DFT results

decomposition of adsorbed SiF3N(CH3)2 to adsorbed N(CH3)2 and adsorbed SiF3 on Co/Si-terminated CoSi(100) / harmonic transition-state theory on optB88-vdW//rev-vdW-DF2 (remark: the same calculation in rev-vdW-DF2 missed its lab check on barriers; a lower minimum than the products' lies just after the saddle; the saddle is mainly another motion than the bond's breaking) / log10 of the backward rate constant in s⁻¹ (300 °C, per site at unit coverages) 1.2
the reaction SiBr2I2* → SiBr2I* + I* on Si-terminated NbSi2(10-12) / harmonic transition-state theory on RPBE//rev-vdW-DF2 / log10 of the backward rate constant in s⁻¹ (300 °C, per site at unit coverages) 0.6 / log10 of the reaction probability per collision from the gas (300 °C) -8.3
formation of 2 O* from surface-bound O2 on the (0001) facet of Ru with 1.9 Cp rings per nm² already adsorbed, 1.59 nm² cell / harmonic transition-state theory on RPBE//rev-vdW-DF2 (remark: the saddle is mainly another motion than the bond's breaking) / log10 of the backward rate constant in s⁻¹ (300 °C, per site at unit coverages) -16.8
the reaction Pt(CH3)2(Cp)* → Pt(CH3)2* + (Cp)* on Si-terminated PtSi(011) (axes b < a < c) / harmonic transition-state theory on optB88-vdW//rev-vdW-DF2 (remark: the same calculation in rev-vdW-DF2 missed its lab check on barriers; a pose with a barely broken bond is lower; the barrier may be far too high, as the path may not begin at the reactant's lowest pose) / log10 of the backward rate constant in s⁻¹ (300 °C, per site at unit coverages) 5.4
the reaction SiF2I2* → SiF2I* + I* on Ni-terminated δ-Ni2Si(100) (axes b < a < c) / harmonic transition-state theory on RPBE//rev-vdW-DF2 (remark: a bond is so stretched that an adsorbate may be little more than its pieces) / log10 of the backward rate constant in s⁻¹ (300 °C, per site at unit coverages) -5.6
Mo(CO)2(ads) → Mo(CO)(ads) + CO(ads) on hexagonal MoSi2(10-11) (Si termination) / harmonic transition-state theory on rev-vdW-DF2 (remark: this method missed its lab check on barriers; only an estimate, as no saddle converged) / log10 of the backward rate constant in s⁻¹ (300 °C, per site at unit coverages) 10.3
SiH2OC(CH3)(CHC(CH3)(O))* → acac* + SiH2* on Ir(211), acac: acetylacetonate / harmonic transition-state theory on rev-vdW-DF2 (remark: this method missed its lab check on barriers; the saddle has no imaginary mode on a rigid slab; the barrier may be too low, as DFT didn't follow the whole path) / log10 of the backward rate constant in s⁻¹ (300 °C, per site at unit coverages) 5.1
formation of Ti(N(CH3)2)2Cl* and AlH3Cl* from Ti(N(CH3)2)2Cl2* and AlH3* on the Al termination of γ-TiAl(110) / harmonic transition-state theory on rev-vdW-DF2 (remark: this method missed its lab check on barriers; a bond is so stretched that an adsorbate may be little more than its pieces; further bonds break past the saddle) / log10 of the backward rate constant in s⁻¹ (300 °C, per site at unit coverages) -0.1
breakup of surface-bound SiHCl2 into an adsorbed SiCl2 fragment and one hydrogen adatom on the scandium/silicon-terminated (010) face of ScSi (c the shortest axis, b the longest) / harmonic transition-state theory on rev-vdW-DF2 (remark: this method missed its lab check on barriers; the path may rise further; only an estimate, as no saddle converged; a reactant or product has no intact minimum; further bonds break past the saddle) / log10 of the backward rate constant in s⁻¹ (300 °C, per site at unit coverages) 6.9
reaction MoCp(NO)* → Mo(Cp)* + NO* on Mo(111) / harmonic transition-state theory on rev-vdW-DF2 (remark: this method missed its lab check on barriers; only an estimate, as no saddle converged; a reactant or product has no intact minimum) / log10 of the backward rate constant in s⁻¹ (300 °C, per site at unit coverages) 4.2
*BH3 → *BH2 + *H on Rh(111) predosed with chlorine to 7.0 atoms nm⁻², 1.01 nm² cell / harmonic transition-state theory on r²SCAN+rVV10//rev-vdW-DF2 (remark: the same calculation in rev-vdW-DF2 missed its lab check on clean surfaces' barriers; the slab's lower magnetic state isn't used) / log10 of the backward rate constant in s⁻¹ (300 °C, per site at unit coverages) 9.4
surface reaction NH3* + Br* → NH2* + HBr* on the Al-terminated Al3Ta(110) surface / harmonic transition-state theory on RPBE//rev-vdW-DF2 / log10 of the backward rate constant in s⁻¹ (300 °C, per site at unit coverages) 9.1
the reaction Co(iPr-amd)2* → Co(CH3CH(CH2)NC(CH3)NCH(CH3)CH3)(iPr-amd)* + H* on Al/Co-terminated CoAl(110), iPr-amd: N,N'-diisopropylacetamidinate / harmonic transition-state theory on RPBE//rev-vdW-DF2 (remark: may be bound too weakly, as this method favours another spin) / log10 of the backward rate constant in s⁻¹ (300 °C, per site at unit coverages) -5.3 / log10 of the reaction probability per collision from the gas (300 °C) -29.6
reaction Mo((CH3)3CN)* → Mo(CH3C(CH2)(CH3)N)* + H* on Mo/N-terminated β-Mo2N(001) / harmonic transition-state theory on r²SCAN+rVV10//rev-vdW-DF2 (remark: the same calculation in rev-vdW-DF2 missed its lab check on barriers) / log10 of the backward rate constant in s⁻¹ (300 °C, per site at unit coverages) 4.9
decomposition of adsorbed Ti(NH)I4 to adsorbed TiI4 and adsorbed NH on N/Ti-terminated TiN(100) / harmonic transition-state theory on r²SCAN+rVV10//rev-vdW-DF2 (remark: the same calculation in rev-vdW-DF2 missed its lab check on barriers; an adsorbed state has a lower form, perhaps behind a barrier; the saddle has no imaginary mode on a rigid slab; a lower minimum than the products' lies just after the saddle) / log10 of the backward rate constant in s⁻¹ (300 °C, per site at unit coverages) 9.8
the reaction WOI4* → WOI3* + I* on W(110) / harmonic transition-state theory on rev-vdW-DF2 (remark: this method missed its lab check on barriers; a reactant or product has no intact minimum) / log10 of the backward rate constant in s⁻¹ (300 °C, per site at unit coverages) 3.8